DFT results

DFT (r2SCAN) gives Zr36O37 [Amm2] an atomic volume of 12.8 Å³/atom.